Calculated properties

zinc-blende gallium phosphide, Si(Ga)–Zn(Ga), charge 0, atom: P with 1 Si at 2.26 Å, 2 Ga at 2.38 Å and 1 Zn at 2.39 Å, 2.3 Å from the defect by PBEsol ΔSCF on r2SCAN geometries (remark: such values missed their lab check, which had only other elements; one k-point can split like atoms by about 0.3 eV) => core-level P 2p binding-energy shift (relative to the perfect crystal) 0.11 eV
ZB indium phosphide, P(In)–Si(In), charge +1, atom: P with 3 P at 2.24 to 2.27 Å, part of the defect by PBEsol ΔSCF on r2SCAN geometries (remark: such values missed their lab check, which had only other elements; one k-point can split like atoms by about 0.3 eV) => core-level P 2p binding-energy shift (relative to the perfect crystal) 1.72 eV